Calculated properties

Crystal & Space group & Case & Method & Remark & Result \\
\hline
Au$_{3}$Sb$_{2}$(10$\bar{1}$1) surface & P$\bar{3}$m1 & 9.5 Å thick layer & PBEsol & - & surface energy 0.38 J/m2 \\
NaCa$_{3}$RuO$_{6}$ & R$\bar{3}$c & substitutional Ir impurity at the Ru site, 1 out of 4 & r2SCAN & not the ground state & net spin moment of the cell 11 μB; largest spin moment on one atom 1.755 μB \\
NbWMo2Si8 & I4/mmm & neutral W-on-Mo antisite, 24-atom cell & WC & - & density of states within about 0.4 eV of the Fermi level 0.234 states/eV per atom \\
MnNiSe$_{2}$(10$\bar{1}$0) surface & P$\bar{3}$m1 & 12.6 Å thick layer & PET-OMat-S (machine-learned potential) & - & surface energy 0.45 J/m2 \\
Rb$_{2}$SbF$_{5}$(0 0 1) surface & Cmcm & 6.8 Å thick layer & PBEsol & - & surface energy 0.20 J/m2 \\
Mo$_{4}$S$_{2}$Se$_{3}$Te$_{3}$ & P1 & substitutional Br impurity at the Te site (site 3 of 3), 1 out of 6 & HSE06+D3(BJ) & doubtful: a missing or small moment may come from starting with too little spin, or none & substitution energy 0.66 eV \\
CuAlSnSe$_{4}$ & Imma & substitutional Ni impurity at the Cu site, 1 out of 4 & r2SCANh & doubtful: the moment doesn't fit the electron count, so bands are partly filled on this k-mesh & calculated gap between filled and empty levels 0.000 eV; net spin moment of the cell 1.49 μB; largest spin moment on one atom 1.140 μB \\
D022 NbPd$_{3}$ & - & substitutional Ti impurity at the Pd site (site 2 of 2), 1 out of 27 & r2SCAN+D3(BJ) & - & substitution energy 0.76 eV \\